Computed values

| formula | theory | energy from the start [eV] |
|---|---|---|
| Si: the Si(001) surface with 2 As, 1 P and 1 H added, structure f4c038 | PBEsol | -0.59 |